Calculated properties

aqueous oxidation of the Si-As bond of SiH2(OH)-AsH2 (a cluster model of arsenic-doped silicon) by H2O2 with HF, microsolvated with 3 more H2O, 1 mol/L etchant, pre-formed etchant complex, alternative route, oxidation in several steps
functional: ωB97M-V/SMD//B3LYP-D4
remark: this method missed its lab check
Gibbs energy barrier at 25 °C (largest rise from the reactants or any minimum reached first): 88.3 kJ/mol

Si–N scission reaction between F⁻ and a water-solvated silicon nitride cluster (SiF$_3$-N(SiH$_3$)$_2$), associative pathway, 2 additional explicit waters, etchant concentration 1 mol/L
functional: ωB97M-V/C-PCM//B3LYP-D4
remark: this method missed its lab check; ωB97M-V's Si-N barriers are far below those from measured etch rates
Gibbs energy barrier at 25 °C (largest rise from the reactants or any minimum reached first): 56.8 kJ/mol
log10 of the Eyring rate per bond in s⁻¹ (25 °C, 1 mol/L of etchant): 2.8

the aqueous cleavage of the Si-C bond of Si(OSiH3)2(OH)-CH3 (a cluster model of a low-k organosilicate) by H3PO4, 3 further explicit waters, etchant at 1 mol/L, direct path with no adduct
functional: ωB97M-V/C-PCM//B3LYP-D4
remark: this method missed its lab check
Gibbs energy barrier at 25 °C (largest rise from the reactants or any minimum reached first): 194.3 kJ/mol
log10 of the Eyring rate per bond in s⁻¹ (25 °C, 1 mol/L of etchant): -21.2

the aqueous cleavage of the Si-O bond of Si(CH3)2-O in the ring Si(CH3)2O(SiH2O)2 (a cluster model of a low-k organosilicate) by HF2⁻, 3 further explicit waters, etchant at 1 mol/L, associative path
functional: ωB97M-V/C-PCM//B3LYP-D4
remark: this method missed its lab check
Gibbs energy barrier at 25 °C (largest rise from the reactants or any minimum reached first): 94.0 kJ/mol
log10 of the Eyring rate per bond in s⁻¹ (25 °C, 1 mol/L of etchant): -3.7

Si–Ge bond cleavage in SiH$_2$(OH)-GeH$_3$ (a cluster model of SiGe) by HF together with H$_3$O⁺ in aqueous solution, reactants plus 3 explicit H2O, preformed etchant complex conc. 1 M, associative mechanism
functional: LC-ωPBE-D3(BJ)/SMD//B3LYP-D4
remark: this method missed its lab check; ωB97M-V's barriers for Ge and SiGe are far above those from measured etch rates
Gibbs energy barrier at 25 °C (largest rise from the reactants or any minimum reached first): 103.6 kJ/mol
log10 of the Eyring rate per bond in s⁻¹ (25 °C, 1 mol/L of preassociated etchant): -5.3

HF-induced cleavage of the Si-C bond of SiF$_3$-CF$_3$ in water (cluster model of an as-deposited or plasma-treated low-k film), associative pathway, 3 additional explicit waters, etchant concentration 1 mol/L
functional: LC-ωPBE-D3(BJ)/SMD//B3LYP-D4
remark: this method missed its lab check
Gibbs energy barrier at 25 °C (largest rise from the reactants or any minimum reached first): 126.8 kJ/mol
log10 of the Eyring rate per bond in s⁻¹ (25 °C, 1 mol/L of etchant): -9.4

H$_3$PO$_4$ attack on a Si(OH)$_3$-OSiH$_3$ cluster representing SiO$_2$ with Si–O bond rupture in aqueous medium, 1 further explicit water, etchant at 1 mol/L, associative path
functional: r²SCAN-D4/SMD//B3LYP-D4
remark: this method missed its lab check
Gibbs energy barrier at 25 °C (largest rise from the reactants or any minimum reached first): 65.1 kJ/mol
log10 of the Eyring rate per bond in s⁻¹ (25 °C, 1 mol/L of etchant): 1.4

aqueous cleavage of the Si-H bond of Si-H at a corner of a ten-atom cage cut from silicon and capped with H, as on a (111) face (a cluster model of silicon) by HF2⁻ with NH4⁺, 1 M pre-complexed etchant, +3 explicit H2O, associative route, alternative to the lowest route found
functional: LC-ωPBE-D3(BJ)/SMD//B3LYP-D4
remark: this method missed its lab check
Gibbs energy barrier at 25 °C (largest rise from the reactants or any minimum reached first): 136.0 kJ/mol

the aqueous cleavage of the Ga-N bond of GaF2(H2O)-NHGa(OH)2(H2O) (a cluster model of GaN) by acid hydrolysis with H3O⁺, 3 further explicit waters, etchant at 1 mol/L, hydrolysis
functional: PBE0-D3(BJ)/SMD//B3LYP-D4
remark: this method missed its lab check; the metal has fewer neighbors than in many solids, so may react far more easily than its film; the metal may hold too few waters; ωB97M-V's barriers on metals are below measured ones; forms with a further bridge, which can be much lower, were left out
Gibbs energy barrier at 25 °C (largest rise from the reactants or any minimum reached first): 67.9 kJ/mol
log10 of the Eyring rate per bond in s⁻¹ (25 °C, 1 mol/L of etchant): 0.9

aqueous Si-Si bond cleavage of SiH$_2$-Si by F⁻ plus NH$_4$⁺, ten-atom silicon cage capped with H, edge site, as on the (100) face (cluster model), reactants plus 3 explicit H2O, preformed etchant complex conc. 1 M, associative mechanism
functional: ωB97M-V/C-PCM//B3LYP-D4
remark: this method missed its lab check
Gibbs energy barrier at 25 °C (largest rise from the reactants or any minimum reached first): 96.6 kJ/mol
log10 of the Eyring rate per bond in s⁻¹ (25 °C, 1 mol/L of preassociated etchant): -4.1

silicon nitride wet-etch step in which water, aided by NH$_3$, cleaves the Si-N bond of the model cluster Si(OH)$_2$F-NHSiH$_3$ in aqueous solution, associative pathway, 3 additional explicit waters, etchant concentration 1 mol/L
functional: ωB97M-V/C-PCM//B3LYP-D4
remark: this method missed its lab check; ωB97M-V's Si-N barriers are far below those from measured etch rates
Gibbs energy barrier at 25 °C (largest rise from the reactants or any minimum reached first): 38.4 kJ/mol
log10 of the Eyring rate per bond in s⁻¹ (25 °C, 1 mol/L of etchant): 6.1

HO$_2$⁻-mediated Si–H bond oxidation of the Si model cluster Si(SiH$_3$)$_3$–H in water, concerted oxidation with 6 additional explicit waters, etchant concentration 1 mol L⁻¹
functional: PBE0-D3(BJ)/SMD//B3LYP-D4
remark: this method missed its lab check
Gibbs energy barrier at 25 °C (largest rise from the reactants or any minimum reached first): 88.8 kJ/mol
log10 of the Eyring rate per bond in s⁻¹ (25 °C, 1 mol/L of etchant): -2.8

Si–Ge bond cleavage in SiH$_2$(GeH$_3$)-GeH$_3$ (a cluster model of SiGe) by HF$_2$⁻ in aqueous solution, 2 extra explicit H2O, [etchant] = 1 M, associative alternative to the lowest pathway found
functional: r²SCAN-D4/SMD//B3LYP-D4
remark: this method missed its lab check; ωB97M-V's barriers for Ge and SiGe are far above those from measured etch rates
Gibbs energy barrier at 25 °C (largest rise from the reactants or any minimum reached first): 88.1 kJ/mol

HF/H$_3$O⁺-mediated Hf–O bond cleavage in Hf(OH)$_3$–OZr(OH)$_3$ in water, a cluster model of doped or mixed HfO$_2$, 3 further explicit waters, etchant at 1 mol/L, its parts already together, a second alternative to the lowest path found, a path on which the metal first binds the new group
functional: PBE0-D3(BJ)/SMD//B3LYP-D4
remark: this method missed its lab check; the metal has fewer neighbors than in many solids, so may react far more easily than its film; the metal may hold too few waters; ωB97M-V's barriers on metals are below measured ones; forms with a further bridge, which can be much lower, were left out
Gibbs energy barrier at 25 °C (largest rise from the reactants or any minimum reached first): 54.2 kJ/mol

Si–Ge bond cleavage in Si(OH)$_2$F-GeH$_3$ (a cluster model of SiGe) by HF$_2$⁻ in aqueous solution, associative pathway, 3 additional explicit waters, etchant concentration 1 mol/L
functional: LC-ωPBE-D3(BJ)/SMD//B3LYP-D4
remark: this method missed its lab check; ωB97M-V's barriers for Ge and SiGe are far above those from measured etch rates
Gibbs energy barrier at 25 °C (largest rise from the reactants or any minimum reached first): 68.9 kJ/mol
log10 of the Eyring rate per bond in s⁻¹ (25 °C, 1 mol/L of etchant): 0.7

the aqueous cleavage of the Ge-H bond of GeH(SiH3)2-H (a cluster model of SiGe) by OH⁻ with N(CH3)4⁺, 3 further explicit waters, etchant at 1 mol/L, its parts already together, an alternative to the lowest path found, direct path with no adduct
functional: ωB97M-V/C-PCM//B3LYP-D4
remark: this method missed its lab check; ωB97M-V's barriers for Ge and SiGe are far above those from measured etch rates
Gibbs energy barrier at 25 °C (largest rise from the reactants or any minimum reached first): 131.3 kJ/mol

Si–N bond cleavage in the silicon nitride cluster model Si(OH)$_2$F-NHSiH$_3$ by HF with H$_3$PO$_4$ in aqueous solution, reactants plus 3 explicit H2O, preformed etchant complex conc. 1 M, associative mechanism
functional: LC-ωPBE-D3(BJ)/SMD//B3LYP-D4
remark: this method missed its lab check; ωB97M-V's Si-N barriers are far below those from measured etch rates
Gibbs energy barrier at 25 °C (largest rise from the reactants or any minimum reached first): 46.9 kJ/mol
log10 of the Eyring rate per bond in s⁻¹ (25 °C, 1 mol/L of preassociated etchant): 4.6

aqueous cleavage of the Si-O bond of Si(C(CH3)3)(CH3)2-OSiH3 (a cluster model of a silylated oxide or low-k film) by HF2⁻, 3 extra explicit H2O, [etchant] = 1 M, associative alternative to the lowest pathway found
functional: ωB97M-V/SMD//B3LYP-D4
remark: this method missed its lab check
Gibbs energy barrier at 25 °C (largest rise from the reactants or any minimum reached first): 98.8 kJ/mol

aqueous cleavage of the Ge-O bond of Ge(GeH3)(OH)2-OGeH3 (a cluster model of germanium's native oxide) by H2O2 (keeping its O-O bond), 3 extra explicit H2O, [etchant] = 1 M, associative alternative to the lowest pathway found
functional: r²SCAN-D4/SMD//B3LYP-D4
remark: this method missed its lab check
Gibbs energy barrier at 25 °C (largest rise from the reactants or any minimum reached first): 62.8 kJ/mol

the aqueous cleavage of the Ge-Ge bond of GeH2(GeH3)-GeH3 (a cluster model of germanium) by OH⁻, 6 further explicit waters, etchant at 1 mol/L, direct path with no adduct
functional: ωB97M-V/SMD//B3LYP-D4
remark: this method missed its lab check; ωB97M-V's barriers for Ge and SiGe are far above those from measured etch rates
Gibbs energy barrier at 25 °C (largest rise from the reactants or any minimum reached first): 108.7 kJ/mol
log10 of the Eyring rate per bond in s⁻¹ (25 °C, 1 mol/L of etchant): -6.3
log10 of the second-order Eyring rate constant per bond in L mol⁻¹ s⁻¹ (25 °C, dilute limit): -6.3

aqueous cleavage of the Si-C bond of Si(OH)2-CH2 in the ring Si(OH)2CH2(SiH2CH2) (a cluster model of SiC or SiCO) by acid hydrolysis with H3O⁺, 3 additional explicit solvent waters, etchant standard state 1 mol/L, alternative (non-minimum) pathway, dissociative
functional: DLPNO-CCSD(T)/CBS//B3LYP-D4 plus ωB97M-V/SMD solvation
remark: this method missed its lab check; rough, as a constrained structure stands in for a saddle; probably too high, as the hydronium must stay beside the bond
Gibbs energy barrier at 25 °C (largest rise from the reactants or any minimum reached first): 122.4 kJ/mol

H$_3$O⁺-mediated In–N bond hydrolysis in In(OH)$_2$(H$_2$O)–NH$_2$ (InN cluster model) in aqueous solution, reactants plus 3 explicit H2O, etchant conc. 1 M, hydrolysis route
functional: LC-ωPBE-D3(BJ)/SMD//B3LYP-D4
remark: this method missed its lab check; the metal has fewer neighbors than in many solids, so may react far more easily than its film; the metal may hold too few waters; ωB97M-V's barriers on metals are below measured ones
Gibbs energy barrier at 25 °C (largest rise from the reactants or any minimum reached first): 58.3 kJ/mol
log10 of the Eyring rate per bond in s⁻¹ (25 °C, 1 mol/L of etchant): 2.6

H$_3$O⁺-mediated Si–N bond hydrolysis in Si(OH)$_3$–N(CH$_3$)SiH$_3$ (SiCN cluster model) in aqueous solution, associative pathway, 3 additional explicit waters, etchant concentration 1 mol/L
functional: ωB97M-V/C-PCM//B3LYP-D4
remark: this method missed its lab check; ωB97M-V's Si-N barriers are far below those from measured etch rates
Gibbs energy barrier at 25 °C (largest rise from the reactants or any minimum reached first): 30.4 kJ/mol
log10 of the Eyring rate per bond in s⁻¹ (25 °C, 1 mol/L of etchant): 7.5

reaction in water in which H$_2$O$_2$, acting with NH$_3$, oxidizes the Ge–Si bond of Ge(SiH$_3$)(OH)$_2$-SiH$_3$ (a molecular model of SiGe), 3 additional explicit water molecules, 1 M preassociated etchant, stepwise oxidation
functional: ωB97M-V/C-PCM//B3LYP-D4
remark: this method missed its lab check; ωB97M-V's barriers for Ge and SiGe are far above those from measured etch rates
Gibbs energy barrier at 25 °C (largest rise from the reactants or any minimum reached first): 45.4 kJ/mol
log10 of the Eyring rate per bond in s⁻¹ (25 °C, 1 mol/L of preassociated etchant): 4.8

aqueous cleavage of the Al-O bond of Al(OH)2(H2O)-OSi(OH)3 (a cluster model of a silicate of Al) by water (helped by NH3), reactants plus 3 explicit H2O, etchant conc. 1 M, hydrolysis route
functional: ωB97M-V/C-PCM//B3LYP-D4
remark: this method missed its lab check; the metal has fewer neighbors than in many solids, so may react far more easily than its film; the metal may hold too few waters; ωB97M-V's barriers on metals are below measured ones; forms with a further bridge, which can be much lower, were left out
Gibbs energy barrier at 25 °C (largest rise from the reactants or any minimum reached first): 70.4 kJ/mol
log10 of the Eyring rate per bond in s⁻¹ (25 °C, 1 mol/L of etchant): 0.5

aqueous hydrolysis of the silicon model compound SiF$_3$-SiH(SiH$_3$)$_2$ at the Si-Si bond, +3 explicit H2O, pure H2O, associative
functional: ωB97M-V/C-PCM//B3LYP-D4
remark: this method missed its lab check
Gibbs energy barrier at 25 °C (largest rise from the reactants or any minimum reached first): 94.6 kJ/mol
log10 of the Eyring rate per bond in s⁻¹ (25 °C, in pure water): -3.8

silicon–oxygen bond rupture by HF$_2$⁻ together with NH$_4$⁺ in water for the Si(CH$_3$)(OH)$_2$–OSi(OH)$_3$ cluster representing a low-k organosilicate, reactants plus 3 explicit H2O, preformed etchant complex conc. 1 M, associative mechanism
functional: ωB97M-V/SMD//B3LYP-D4
remark: this method missed its lab check
Gibbs energy barrier at 25 °C (largest rise from the reactants or any minimum reached first): 55.7 kJ/mol
log10 of the Eyring rate per bond in s⁻¹ (25 °C, 1 mol/L of preassociated etchant): 3.0

HF attack on a Si(OH)F$_2$-GeH$_3$ cluster representing SiGe with Si–Ge bond rupture in aqueous medium, associative pathway, 3 additional explicit waters, etchant concentration 1 mol/L
functional: LC-ωPBE-D3(BJ)/SMD//B3LYP-D4
remark: this method missed its lab check; ωB97M-V's barriers for Ge and SiGe are far above those from measured etch rates
Gibbs energy barrier at 25 °C (largest rise from the reactants or any minimum reached first): 95.3 kJ/mol
log10 of the Eyring rate per bond in s⁻¹ (25 °C, 1 mol/L of etchant): -3.9

the aqueous cleavage of the Ge-F bond of Ge(OH)3-F by H3PO4, 3 further explicit waters, etchant at 1 mol/L, associative path
functional: r²SCAN-D4/SMD//B3LYP-D4
remark: this method missed its lab check
Gibbs energy barrier at 25 °C (largest rise from the reactants or any minimum reached first): 43.3 kJ/mol
log10 of the Eyring rate per bond in s⁻¹ (25 °C, 1 mol/L of etchant): 5.2

Si-Si scission by F⁻(aq) (Si model cluster: SiF$_3$-SiH(SiH$_3$)$_2$), associative pathway, 3 additional explicit waters, etchant concentration 1 mol/L
functional: ωB97M-V/C-PCM//B3LYP-D4
remark: this method missed its lab check
Gibbs energy barrier at 25 °C (largest rise from the reactants or any minimum reached first): 49.8 kJ/mol
log10 of the Eyring rate per bond in s⁻¹ (25 °C, 1 mol/L of etchant): 4.1

the aqueous cleavage of the Ti-O bond of Ti(OH)3-OTi(OH)3 (a cluster model of TiO2) by water, 2 further explicit waters, in pure water, hydrolysis
functional: ωB97M-V/SMD//B3LYP-D4
remark: this method missed its lab check; the metal has fewer neighbors than in many solids, so may react far more easily than its film; the metal may hold too few waters; ωB97M-V's barriers on metals are below measured ones; forms with a further bridge, which can be much lower, were left out
Gibbs energy barrier at 25 °C (largest rise from the reactants or any minimum reached first): 40.9 kJ/mol
log10 of the Eyring rate per bond in s⁻¹ (25 °C, in pure water): 5.6

aqueous-phase hydrolysis of the Al-N linkage by water in the AlF$_2$(H$_2$O)-NHAl(OH)$_2$(H$_2$O) cluster representing AlN, hydrolysis in pure water, 3 additional explicit water molecules
functional: PBE0-D3(BJ)/SMD//B3LYP-D4
remark: this method missed its lab check; the metal has fewer neighbors than in many solids, so may react far more easily than its film; the metal may hold too few waters; ωB97M-V's barriers on metals are below measured ones; forms with a further bridge, which can be much lower, were left out
Gibbs energy barrier at 25 °C (largest rise from the reactants or any minimum reached first): 48.9 kJ/mol
log10 of the Eyring rate per bond in s⁻¹ (25 °C, in pure water): 4.2